The Si–Ti complex (Si_C–Ti_Si) in 4H-SiC (P6_3mc, #186) (4H polytype, charge +1, spin 1/2, on the quasi-cubic site of C and the quasi-cubic site of Si, about C3v symmetry, nucleus: Si with 4 C at 1.89 to 1.90 Å, 3.36 Å from the atom with the most spin) was studied in HSE06 (remark: the isotropic part lacks core polarization), where its ²⁹Si principal hyperfine coupling constant (smallest in magnitude) equals -15.5 MHz, its ²⁹Si principal hyperfine coupling constant (intermediate in magnitude) equals -15.5 MHz and its ²⁹Si principal hyperfine coupling constant of largest magnitude equals -16.5 MHz.
Within HSE06, Pt on Si's site next to Sb on Si's site in diamond cubic Si (Fd-3m) (charge 0, spin 1/2, about Cs symmetry, nucleus: Si with 1 Pt at 2.30 Å and 3 Si at 2.32 to 2.41 Å, 2.3 Å from the atom with the most spin, mean of 2 alike) (remark: rough, as it's sensitive to the k-mesh; the isotropic part lacks core polarization) is found to have a ²⁹Si principal hyperfine coupling constant (smallest in magnitude) of -7.50 MHz, a ²⁹Si principal hyperfine coupling constant (intermediate in magnitude) of -9.11 MHz and a ²⁹Si principal hyperfine coupling constant of largest magnitude of -22.3 MHz.
An Ag atom occupying a Si lattice site in beta-Si3N4 (charge 0, spin 3/2, about Cs symmetry, nucleus: Si with 4 N at 1.67 to 1.75 Å, 3.61 Å from the atom with the most spin, mean of 2 alike) was studied in HSE06 (remark: the isotropic part lacks core polarization), where its ²⁹Si principal hyperfine coupling constant (smallest in magnitude) equals 3.51 MHz, its ²⁹Si principal hyperfine coupling constant (intermediate in magnitude) equals 3.60 MHz and its ²⁹Si principal hyperfine coupling constant of largest magnitude equals 4.23 MHz.